Simulation summary

The removal of one surface atom as H2O(g) on reconstruction of the clean β-phase Ga₂O₃ (010) face, after HF adsorption (7.3 molecules nm⁻²) (A = 1.37 nm² per surface cell) was studied in RPBE//r²SCAN+rVV10 (remark: not checked against measurements; a rebuilt layer, which a real surface needn't reach; an upper bound), where its lowest removal energy found among the sites, with any ligands supplied by the surface equals 0.69 eV.

Within r²SCAN+rVV10, the removal of one surface atom as Ir(g) on N-covered Ir(111) at a coverage of 3.9 N atoms/nm², starting from the clean surface (A = 0.76 nm² per surface cell) (remark: not checked against measurements; an upper bound) is found to have a lowest removal energy found among the sites, with any ligands supplied by the surface of 8.73 eV.

Within RPBE//r²SCAN+rVV10, the removal of one surface atom as H2O(g) on a-SiO₂ with free OH groups (restructured, HCl uptake of 4.1 molecules nm⁻²) (A = 1.45 nm² per surface cell) (remark: not checked against measurements; a rebuilt layer, which a real surface needn't reach; an upper bound; one patch of a glass that a learned potential made) is found to have a lowest removal energy found among the sites, with any ligands supplied by the surface of 0.28 eV.

The removal of one surface atom as SiCl4(g) on Cl-covered Si(100) at 5.1 Cl atoms/nm², starting from the clean p(2×2) buckled-dimer surface (A = 1.18 nm² per surface cell) was studied in HSE06//r²SCAN+rVV10 (remark: not checked against measurements; an upper bound), where its lowest removal energy found among the sites, with any ligands supplied by the surface equals 5.45 eV.

Within RPBE//r²SCAN+rVV10, the removal of one surface atom as PtH(g) on initially bare Pt(111), after adsorbing 11.2 H per nm² (0.80 nm² cell) (remark: not checked against measurements; an upper bound) is found to have a lowest removal energy found among the sites, with any ligands supplied by the surface of 4.03 eV.

The removal of one surface atom as Al(g) on N-covered Al(110) at a coverage of 2.2 N atoms/nm², starting from the clean surface (A = 0.90 nm² per surface cell) was studied in rev-vdW-DF2//r²SCAN+rVV10 (remark: not checked against measurements; a rebuilt layer, which a real surface needn't reach; an upper bound), where its lowest removal energy found among the sites, with any ligands supplied by the surface equals 3.51 eV.

The removal of one surface atom as NH3(g) on HCl-covered GaN(101̄0) (6.1 HCl/nm², initially bare) (A = 0.99 nm² per surface cell) was studied in rev-vdW-DF2//r²SCAN+rVV10 (remark: not checked against measurements; an upper bound), where its lowest removal energy found among the sites, with any ligands supplied by the surface equals 4.29 eV.

The removal of one surface atom as GeBr2(g) on initially bare Ge(100), with buckled dimers (p(2×2)), after adsorbing 12.5 Br per nm² (1.28 nm² cell) was studied in r²SCAN+rVV10 (remark: not checked against measurements; a rebuilt layer, which a real surface needn't reach; an upper bound), where its lowest removal energy found among the sites, with any ligands supplied by the surface equals 1.95 eV.

Within RPBE//r²SCAN+rVV10, the removal of one surface atom as H2O(g) on hydroxylated monoclinic HfO2(-111), with 2.3 terminal OH and 2.3 bridging OH per nm², after adsorbing 1.5 HCl per nm² (1.31 nm² cell) (remark: not checked against measurements; an upper bound) is found to have a lowest removal energy found among the sites, with any ligands supplied by the surface of 0.73 eV.

Within rev-vdW-DF2//r²SCAN+rVV10, the removal of one surface atom as SiH(g) on 4H-SiC(0001), with one H on each top Si atom, after adsorbing 24.4 O per nm² (A = 0.98 nm² per surface cell) (remark: not checked against measurements; a rebuilt layer, which a real surface needn't reach; an upper bound; on the hexagonally stacked one of this polytype's two terraces) is found to have a lowest removal energy found among the sites, with any ligands supplied by the surface of 10.43 eV.

The removal of one surface atom as TaCl5(g) on clean (100) surface of cubic TaN after uptake of 20.8 Cl atoms/nm² (A = 0.77 nm² per surface cell) was studied in rev-vdW-DF2//r²SCAN+rVV10 (remark: not checked against measurements; a rebuilt layer, which a real surface needn't reach; an upper bound; r2SCAN+rVV10's magnetism here may be an artefact; the slab may be too thin; the starting surface has a lower form), where its lowest removal energy found among the sites, with any ligands supplied by the surface equals 2.52 eV.

Within r²SCAN+rVV10, the removal of one surface atom as LaBr3(g) on reconstructed hydroxylated (0001) surface of hexagonal La₂O₃ with 5.0 of its OH groups per nm² replaced by bromine (A = 1.20 nm² per surface cell) (remark: not checked against measurements; a rebuilt layer, which a real surface needn't reach; an upper bound) is found to have a lowest removal energy found among the sites, with any ligands supplied by the surface of 6.08 eV.